ωB97M-V/SMD//B3LYP-D4 run on oxidation of the Ga–P bond in Ga(OH)2(H2O)-PH2 (a cluster model of GaP) by aqueous H2O2 in the presence of H3O⁺, nonconcerted oxidation, 3 additional explicit H₂O, 1 M preformed etchant complex (remark: this method missed its lab check; probably too high, as this functional overestimates saddles with a long O-O bond; the metal has fewer neighbors than in many solids, so may react far more easily than its film; the metal may hold too few waters; ωB97M-V's barriers on metals are below measured ones) finished: implicit solvation term in ΔG‡ (25 °C) = 44.7 kJ mol⁻¹, zero-point correction to the Gibbs free energy barrier at 25 °C = -12.6 kJ mol⁻¹, thermal enthalpy part of the Gibbs energy barrier at 25 °C = 0.0 kJ mol⁻¹, −TΔS‡ at 25 °C = 0.3 kJ mol⁻¹